r²SCAN gives Zr3NbGa2N2 (space group P3m1) a formation energy of -1.14 eV/atom. HISS gives TlGeI3 (space group R-3, No. 148) a mean electron effective mass of 0.71 m_e. GGA-PBEsol predicts that BaCdTiSe4 (space group P4/nbm) has a theoretical smallest direct gap of 1.807 eV. GGA-PBEsol gives Ni7Ge (space group Fm-3m, No. 225) a density of states within about 0.2 eV of the Fermi level of 1.301 states/eV per atom, a spin polarisation near the Fermi level of -62.99 % and a largest spin moment on one atom of 0.554 μB. GGA-PBEsol gives AgLiSe (space group Cmme, No. 67) (at the lattice parameters of LiAgS) (remark: without LO-TO splitting) a highest zone-center phonon frequency of 467 cm-1. r²SCAN predicts that aluminium selenide (space group Imm2, No. 44) has a lowest optical phonon at the zone centre (negative if imaginary) of 59.67 cm⁻¹, a mean lattice thermal conductivity at 300 K of 10.90 W/(m K) and a mean lattice thermal conductivity at 300 K with a single isotope of each element of 11.54 W/(m K). r²SCAN+SOC gives HfNb2Mo3 (space group Cmmm) a density of states within about 0.2 eV of the Fermi level of 1.009 states/eV per atom. r²SCAN predicts that Cu2Ta (space group I4/mmm, No. 139) has a lattice constant a of 2.775 Å, a lattice constant c of 10.67 Å, a density of 12.46 g/cm³ and a mean distance to the nearest neighbour of 2.569 Å. GGA-PBEsol gives Lu3YS8 (space group P1, No. 1) a mean electron effective mass of 0.37 m_e. MACE-MPA-0 (machine-learned potential) gives Ru2W (space group P-1, No. 2) (remark: doubtful) a lowest optical phonon at the zone centre (negative if imaginary) of 18.02 cm⁻¹. mBEEF gives Cs2RbBr3 (space group P-3m1) a formation energy of -2.09 eV/atom. HSE gives Mg2Ni3W (space group P4/mmm, No. 123) a bulk modulus of 135 GPa. PET-MAD-S 1.6 (machine-learned potential) gives Mg5S2Se2Te (space group R3m) a lowest optical phonon at the zone centre (negative if imaginary) of 36.36 cm⁻¹. HSE gives Zn3Mg2O5 (space group I-4m2, No. 119) (under biaxial strain of -2% in the (001) plane) a theoretical band gap of 3.10 eV. Experimentally, Zn0.6Mg0.4O (alloy, wurtzite, P63mc) has an optical gap of 4.35 eV (film, 298 K, direct-gap plot, excitonic edge, barrier layer, optical transmittance). HSE gives Cd2HgZnS4 (space group R3m) (remark: doubtful: it includes the strain energy of another functional's geometry) a formation energy of -0.67 eV/atom. r²SCAN predicts that InAlPSb (space group Pmm2) (remark: without LO-TO splitting) has a highest zone-center phonon frequency of 381 cm-1. LDA predicts that Sc2HfCu (space group P4/mmm) has a density of states within about 0.2 eV of the Fermi level of 0.981 states/eV per atom and a mean Fermi velocity of 2.943 10⁵ m/s. SevenNet-l3i5 (machine-learned potential) gives SnCu2SiS4 (space group I-42m, No. 121) a volume of 20.2 Å³/atom. LDA predicts that Zr3IrNi2Zn3 (space group P-62m) has a volume of 15.2 Å³/atom. GGA-PBEsol predicts that PbIr6Ge5 (space group R32, No. 155) has a density of states within about 0.4 eV of the Fermi level of 0.404 states/eV per atom, a shear modulus (Hill average) of 66.01 GPa, a Young's modulus (Hill average) of 177.3 GPa, a highest zone-centre vibration of the computed cell of 244.6 cm⁻¹, an energy of mixing from IrPb and IrGe in the P63/mmc structure of -44.58 meV/atom and a Poisson's ratio (Hill average) of 0.343. GGA-PBEsol predicts that Ag2Cu3Ni (space group P-3m1, No. 164) has a lowest optical phonon at the zone centre (negative if imaginary) of 50.36 cm⁻¹. HSE gives GaPOS3 (space group P1) (+1.2% uniaxial strain along [001]) a theoretical smallest direct gap of 4.253 eV. r²SCAN gives CdMg2PbTeSSe2 (space group P1, No. 1) a mean electronic relative permittivity of 6.085 and a long-wavelength refractive index (mean over directions) of 2.467. WC predicts that BaCs2H4 (space group I4/mmm, No. 139) has a mean electron effective mass of 0.65 m_e. PBEsol+SOC predicts that Rh2FeSb (space group I4/mmm) has a density of states within about 0.2 eV of the Fermi level of 0.865 states/eV per atom, a largest spin moment on one atom of 2.861 μB and a largest orbital moment on one atom, in size of 0.078 μB. r²SCAN+D3(BJ) predicts that rubidium hexabromotitanate(IV) (space group Fm-3m, No. 225) has a volume of 31.4 Å³/atom. HSE predicts that CdMgS2 (space group R3m, No. 160) ([0001] axis strained by +1%, remaining dimensions unchanged) has a theoretical band gap of 2.92 eV. GGA-PBEsol gives PdNb2Si2 (space group Immm, No. 71) (uniaxial [100] strain of -0.75%) a volume of 15.0 Å³/atom. HSE gives Au5Pt (space group Cmmm, No. 65) (under biaxial strain of -2.4% in the (100) plane) a lowest optical phonon at the zone centre (negative if imaginary) of 65.70 cm⁻¹. BLYP predicts that TaCaNO2 (space group I4/mcm, No. 140) has a mean electronic relative permittivity of 7.777 and a long-wavelength refractive index (mean over directions) of 2.789. GGA-PBEsol gives AlCu2Ir (space group F-43m, No. 216) a lowest optical phonon at the zone centre (negative if imaginary) of 146.1 cm⁻¹. LDA gives Mg2CaNSb (space group P4/mmm, No. 123) a volume of 17.7 Å³/atom.